When Cd2UWO8 (space group #65) is calculated with r²SCAN, the heat of formation is -2.3 eV/atom.
When CaLaIr2Al (space group #44) is calculated with r²SCAN, the N(EF) is 0.54 per eV per atom.